DFT results

cubic Au₇Co in Fm3̄m, #225, at the lattice parameters of Ir₇Co
functional: HSE03
magnetic moment per atom: 0.26 Bohr magnetons per atom

tetragonal HfPdCo in I4mm, #107
functional: DFT (LDA)
magnetic moment per atom: 0.29 Bohr magnetons per atom